Calculated properties

## CaAg2In(1 1 0) slab [Fm-3m], 7.3 Å film
DFT (r2SCAN) results
vacuum work function: 3.53 eV

## Ru4RhAl5 [P4/m], (101) surface, 10.8 Å film
r2SCAN+SOC results
vacuum work function: 4.28 eV

## HfNb2VN4(11-20) slab [P3m1], 5.9 Å film
DFT (r2SCAN) results
vacuum work function: 3.77 eV

## MnFe2Ni(11-20) slab [R-3m], 7.3 Å film
DFT-PBEsol results
remark: doubtful
vacuum work function: 4.18 eV